formula, space group, system, functional, remark, result, experimental value
orthorhombic TaNbO5, Pmc21, "neutral O interstitial, 28-atom cell, from the pure elements", DFT-PBEsol, -, E_f 1.12 eV, -
orthorhombic ordered W0.5Mo0.5Si2, Cmme, -, DFT-PBEsol, -, V/N 13.3 Å^3/atom, -
orthorhombic Hf2V2TiN5, Immm, -, DFT-PBE, doubtful: it includes the strain energy of another functional's geometry, formation energy per atom -1.40 eV atom⁻¹, -
tetragonal LiSr2CoN2, P42/mnm, "neutral vacancy on the N sublattice, 24-atom cell", DFT-PBE, -, net spin magnetic moment per cell 7 μB; maximum local spin moment 1.544 μB, -
trigonal TaWMoP3, P3m1, "neutral Ta interstitial, 24-atom cell, from the pure elements", DFT-PBE, -, E_f 6.69 eV, -
vulcanite CuTe, -, "2D sheet, 1 layer", DFT (LDA), -, energy of cleavage 0.21 J m-2, -
wurtzite GaP, -, "(10-10) slab, 6.7 Å film", PET-OMAD-S (machine-learned potential), -, surface formation energy 0.75 J m-2, "GaP (F-43m): surface energy = 2.6 J/m² (single crystal, (100) face, indentation bend fracture)"
In5GaTe6, -, 2D sheet, DFT (LDA), -, calculated electronic band gap 1.25 eV, -